Computed values

CH3CH2C(C)O* + O* -> CH3CHC(C)O* + OH* on Mo (321) by r2SCAN+rVV10//rev-vdW-DF2 (remark: not checked against measurements) → ΔE_rxn (species adsorbed separately) 0.53 eV
CFCO* → CF* + CO* on Ru(0001) by optB88-vdW//rev-vdW-DF2 (remark: not checked against measurements) → ΔE_rxn (species adsorbed separately) -1.40 eV